First-principles data

When the (010) surface of Sb4Te5Se [Cm] (8.5 Å film) is calculated with r²SCAN, the E_vac − E_CBM is 4.05 eV.